Calculations on SiH₃N(C(CH₃)(NCH(CH₃)₂))(CH(CH₃)₂) in the adsorbed state on (0001)-oriented cobalt with RPBE//rev-vdW-DF2 (remark: the same calculation in rev-vdW-DF2 missed its lab check; some starts fell apart, so it may be short-lived) yield an adsorption energy (negative if bound) of 0.67 eV and a formation energy (against CH4(g), NH3(g), SiH4(g) and H2(g)) of 8.98 eV.
Calculations on tetrakis(dimethylamido)zirconium adsorbed on a full inhibitor layer of (dimethylamino)trimethylsilane (bound by SiMe3(NMe2) → SiC5H14N* + ½ H2; 2.0 per nm²), less one molecule per cell, on pristine W(110) (1.48 nm² cell) with transition-state theory on rev-vdW-DF2//r2SCAN+rVV10 (remark: not checked against measurements; with estimated vibrations) yield a Arrhenius activation energy of molecular desorption (250 °C) of 1.88 eV, a log10 of the rate constant of molecular desorption in s⁻¹ (150 °C) of 1.7, a log10 of the rate constant of molecular desorption in s⁻¹ (250 °C) of 6.0 and a log10 of the rate constant of molecular desorption in s⁻¹ (350 °C) of 8.9.
Calculations on polar orthorhombic (Pca21) HfO₂ with Ti on 6.25% of the cation sites ((111) film at +1% biaxial strain, one quasi-random Hf30Ti2O64 cell) with DFT (PBEsol) (remark: not checked against measurements) yield a mean static permittivity (at fixed strain) of 26.1, a static permittivity normal to the film (at fixed strain) of 24.5, a mean optical permittivity of 5.28, a static permittivity along the long axis a (at fixed strain) of 22.5, a static permittivity along b (at fixed strain) of 28.9 and a static permittivity along the polar axis c (at fixed strain) of 26.8.
With hybrid DFT (HSE06), we obtain for As_O in m-zirconia (on the 4e site with 3 Zr + 1 O neighbours at a mean 2.21 Å) (remark: a further charge may be stable; not checked against measurements) a highest stable charge of 5 e and a lowest stable charge of -1 e.
Calculations on O trapped at a vacancy of Sc in Al3Sc (Pm-3m) (O next to 3 Al) with DFT (r2SCAN) yield a Bader charge of O of -1.79 e and a Bader volume of O of 14.3 Å³.
With CCSD(T)//ωB97X-D3(BJ), we obtain for dissociative electron attachment to gas-phase GeCl₂(CO) yielding Cl⁻ and GeCl(CO) (remark: not checked against measurements) a thermochemical threshold energy at 0 K of 0.31 eV.
With CCSD(T)//ωB97X-D3(BJ), we obtain for the fragmentation of an isolated SnCl(OH)₂ molecule into SnCl(OH)⁻ and OH upon electron attachment (remark: not checked against measurements) a thermochemical threshold energy at 0 K of 0.71 eV.
With transition-state theory on r2SCAN+rVV10, we obtain for the reaction SiHCl3(g) → SiHCl2* + Cl* (dissociative adsorption) at the two atoms of one dimer (bare Si and bare Si) on otherwise H-covered Si(001)-2×1, with one C atom in the nearest like top site that isn't bonded to the site (2.36 nm² cell) (remark: this method missed its lab check on barriers) a log10 of the rate constant of crossing the barrier in s⁻¹ (from the adsorbed state, 800 °C) of 10.7 and a log10 of the rate constant of crossing the barrier in s⁻¹ (from the adsorbed state, 1000 °C) of 10.9.
Calculations on the reaction RuO4 → RuO3* + O* at a full inhibitor layer of aniline (bound by aniline → C6H6N* + ½ H2; 5.4 per nm²) on pristine Cu(111) (1.48 nm² cell, gas at 10 Pa) with transition-state theory on rev-vdW-DF2//r2SCAN+rVV10 (remark: not checked against measurements; from a constrained structure, not a true saddle; the top may be a constrained point on the way into the layer; with estimated vibrations) yield a log10 of the rate constant of the reaction from the adsorbed state in s⁻¹ (250 °C) of -25.0.
With PBE0-D3(BJ), we obtain for gaseous MoHCl3(NCMe)2 (NCMe: acetonitrile) a dipole moment of 10.88 D, a HOMO energy of -5.81 eV, a calculated HOMO-LUMO gap of 3.49 eV, a zero-point energy of 277.3 kJ/mol, a standard entropy at 298 K of 543 J/(mol K) and a harmonic wavenumber of the strongest infrared band of 353 cm-1.
Calculations on CH₂CO* dissociation to CH₂C* + O* at the (10-11) surface of ruthenium with harmonic transition-state theory on optB88-vdW//rev-vdW-DF2 (remark: the same calculation in rev-vdW-DF2 missed its lab check on barriers) yield a log10 of the forward rate constant in s⁻¹ (200 °C) of 5.1, a log10 of the forward rate constant in s⁻¹ (300 °C) of 6.6, a log10 of the forward rate constant in s⁻¹ (400 °C) of 7.6, a log10 of the backward rate constant in s⁻¹ (300 °C, per site at unit coverages) of -1.2 and a log10 of the reaction probability per collision from the gas (300 °C) of 0.0.
With r2SCAN+rVV10//rev-vdW-DF2, we obtain for an adlayer of CH3O on Si/Ti-terminated C54-TiSi2(131) (axes a < b < c) (1.11 nm² cell) (remark: not checked against measurements; the surface itself rearranges) a mean formation energy per adsorbate (8.1 per nm², against CH4(g), H2O(g) and H2(g)) of -0.05 eV.